DFT results

We ran optB88-vdW on B1 ZrC (remark: without LO-TO splitting) and found that its highest phonon wavenumber at q = 0 (without LO–TO splitting) is 421 cm⁻¹. Measurements on ZrC (Fm-3m) find a zone-centre TO phonon of 13 THz (zone-centre optical mode, TO and LO not distinguished). When CsLiOsO4 (I-4) is calculated with PBEsol (remark: without LO-TO splitting), the highest phonon wavenumber at q = 0 (without LO–TO splitting) is 884 cm⁻¹. We ran PET-OMAD-S (machine-learned potential) on CdHg5S5Se (P3m1) (remark: without LO-TO splitting) and found that its highest phonon wavenumber at q = 0 (without LO–TO splitting) is 284 cm⁻¹. We ran r2SCAN on TiMoCN (P4/mmm) (on the lattice of TiZrCN) (remark: without LO-TO splitting) and found that its highest phonon wavenumber at q = 0 (without LO–TO splitting) is 458 cm⁻¹. When TiMnIrCu (P4_2/mmc) is calculated with PET-OMat-S (machine-learned potential) (remark: without LO-TO splitting), the highest phonon wavenumber at q = 0 (without LO–TO splitting) is 280 cm⁻¹. When CoNi2InSb (P-6m2) is calculated with PBEsol (remark: without LO-TO splitting), the highest phonon wavenumber at q = 0 (without LO–TO splitting) is 303 cm⁻¹. We ran PET-OMat-S (machine-learned potential) on Ba2Rh2Zn (R-3m) (remark: without LO-TO splitting) and found that its highest phonon wavenumber at q = 0 (without LO–TO splitting) is 200 cm⁻¹. When KHTeO3 (P-1) is calculated with MACE-MPA-0 (machine-learned potential) (remark: without LO-TO splitting), the highest phonon wavenumber at q = 0 (without LO–TO splitting) is 2947 cm⁻¹. When LuOH (R-3m) is calculated with r2SCAN (remark: without LO-TO splitting), the highest phonon wavenumber at q = 0 (without LO–TO splitting) is 1202 cm⁻¹. When Nb11W (Immm) is calculated with PET-MAD-S 1.6 (machine-learned potential) (remark: without LO-TO splitting), the highest phonon wavenumber at q = 0 (without LO–TO splitting) is 186 cm⁻¹. We ran r2SCAN on LuPo (P6_3/mmc) (remark: without LO-TO splitting) and found that its highest phonon wavenumber at q = 0 (without LO–TO splitting) is 121 cm⁻¹. When PtAu4Ag4 (I4/mmm) is calculated with EAM (force field) (remark: without LO-TO splitting), the highest phonon wavenumber at q = 0 (without LO–TO splitting) is 169 cm⁻¹. When ScCdGa (P-6m2) is calculated with MACE-MPA-0 (machine-learned potential) (remark: without LO-TO splitting), the highest phonon wavenumber at q = 0 (without LO–TO splitting) is 204 cm⁻¹. We ran PBEsol on Rb2LiAgBr2Cl2 (Pmm2) (remark: without LO-TO splitting) and found that its highest phonon wavenumber at q = 0 (without LO–TO splitting) is 306 cm⁻¹. We ran PET-MAD-S 1.6+D3(BJ) (machine-learned potential) on BeHg3S2Se2 (R3m) (remark: without LO-TO splitting) and found that its highest phonon wavenumber at q = 0 (without LO–TO splitting) is 619 cm⁻¹. We ran PET-MAD-S 1.6+D3(BJ) (machine-learned potential) on SrPbV2O8 (P-3) (remark: without LO-TO splitting) and found that its highest phonon wavenumber at q = 0 (without LO–TO splitting) is 982 cm⁻¹. When Ag2SrSnSe4 (I-42m) is calculated with PBEsol (remark: without LO-TO splitting), the highest phonon wavenumber at q = 0 (without LO–TO splitting) is 231 cm⁻¹. We ran SevenNet-0 (machine-learned potential) on Ru2PtGa3 (P4/mmm) (remark: without LO-TO splitting) and found that its highest phonon wavenumber at q = 0 (without LO–TO splitting) is 205 cm⁻¹. When Zn7S5Se2 (C2/m) is calculated with PBEsol (remark: without LO-TO splitting), the highest phonon wavenumber at q = 0 (without LO–TO splitting) is 273 cm⁻¹. When Nb4RhCu (Cmmm) is calculated with PET-MAD-S 1.6 (machine-learned potential) (remark: without LO-TO splitting), the highest phonon wavenumber at q = 0 (without LO–TO splitting) is 238 cm⁻¹. When V2Ta5 (I4/mmm) is calculated with MACE-MPA-0 (machine-learned potential) (remark: without LO-TO splitting), the highest phonon wavenumber at q = 0 (without LO–TO splitting) is 196 cm⁻¹. When Ta4Pd4AgAu3 (C2) is calculated with PET-OMat-S (machine-learned potential) (remark: without LO-TO splitting), the highest phonon wavenumber at q = 0 (without LO–TO splitting) is 186 cm⁻¹. When Mg2Hg2BeZn3S8 (Pm) is calculated with PET-OMAD-S (machine-learned potential) (remark: without LO-TO splitting), the highest phonon wavenumber at q = 0 (without LO–TO splitting) is 554 cm⁻¹. We ran EAM (force field) on ZrTaMo4 (Cmmm) (remark: without LO-TO splitting) and found that its highest phonon wavenumber at q = 0 (without LO–TO splitting) is 264 cm⁻¹. We ran MACE-MPA-0 (machine-learned potential) on Pb3CGe2 (P-4m2) (remark: without LO-TO splitting) and found that its highest phonon wavenumber at q = 0 (without LO–TO splitting) is 355 cm⁻¹. When FePt2Ag (P4/mmm) is calculated with SevenNet-0 (machine-learned potential) (remark: without LO-TO splitting), the highest phonon wavenumber at q = 0 (without LO–TO splitting) is 238 cm⁻¹. When Co2NiSn (P4/mmm) (on the lattice of Co2NiGa) is calculated with PBEsol (remark: without LO-TO splitting), the highest phonon wavenumber at q = 0 (without LO–TO splitting) is 336 cm⁻¹. When Co2Pd2Cu (I4mm) is calculated with EAM (force field) (remark: without LO-TO splitting), the highest phonon wavenumber at q = 0 (without LO–TO splitting) is 275 cm⁻¹. We ran r2SCAN on UCd2O5 (C2/c) (+2% biaxial strain in the (001) plane) (remark: without LO-TO splitting) and found that its highest phonon wavenumber at q = 0 (without LO–TO splitting) is 709 cm⁻¹. We ran MACE-MPA-0 (machine-learned potential) on FeGaO4 (P2_1/c) (remark: not the ground state; without LO-TO splitting) and found that its highest phonon wavenumber at q = 0 (without LO–TO splitting) is 535 cm⁻¹. When CdZn7S6Se2 (P3m1) is calculated with MACE-MPA-0 (machine-learned potential) (remark: without LO-TO splitting), the highest phonon wavenumber at q = 0 (without LO–TO splitting) is 319 cm⁻¹. We ran PBEsol on V5Pt (C2/m) (remark: without LO-TO splitting) and found that its highest phonon wavenumber at q = 0 (without LO–TO splitting) is 343 cm⁻¹.